[r2SCAN+rVV10] wurtzite GaN(0001) capacitor with shorted NiAl(110) electrodes, 8 cation planes thick, CsCl-type NiAl strained to fit the film, abrupt single-domain model, at the interface that the polarization points away from (remark: not checked against measurements): interfacial N–Al contact density (N in the film, Al in the electrode) = 9.1 per nm², minimum N(film)–Al(electrode) interatomic distance d_min = 1.93 Å, mean interfacial bond length between film N and electrode Al = 1.98 Å, interfacial N–Ni contact density (N in the film, Ni in the electrode) = 2.3 per nm², minimum N(film)–Ni(electrode) interatomic distance d_min = 2.14 Å, mean interfacial bond length between film N and electrode Ni = 2.14 Å